Simulation summary

crystal & symmetry & case & theory & result \\
\hline
Mg$_2$CdZnS$_4$ & P3m1 & P3m1-ordered, unlike-pair fraction 20% & GGA-PBEsol & volume 22 A^3/atom \\
Sc$_2$GeTe & P3m1 & P3m1-ordered, unlike-pair fraction 38% & BEEF-vdW & density of states N(E) averaged over approximately E$_F$ ± 0.4 eV 0.430 states/eV per atom \\
Mn$_2$NiPdAl$_4$ & Pmmm & biaxial ε$_∥$ = +4.5%, (001) plane & GGA-PBEsol & first-shell Mn bond distance (max.) 3.346 Å; ε$_{zz}$ (z normal to the (001) plane) -3.168 % \\
AcLaTl$_2$Te$_3$Se & P1 & - & r²SCAN & hole conductivity effective mass (directional harmonic mean) 0.314 m₀; ΔE relative to the Pm configuration -3.039 meV per atom \\
Ba$_4$PtPd & C2/m & - & PET-OMat-S (machine-learned potential) & bulk modulus B 12 GPa \\
LaPd$_6$Bi & P4/mmm & - & HSE & calculated band gap 0.0 eV \\
Ba$_3$CaLa$_2$N$_4$ & Pm & - & WC & density of states N(E) averaged over approximately E$_F$ ± 0.2 eV 0.335 states/eV per atom \\
BaMgAgGa$_2$ & F222 & - & PET-OMat-S (machine-learned potential) & bulk modulus B 40 GPa \\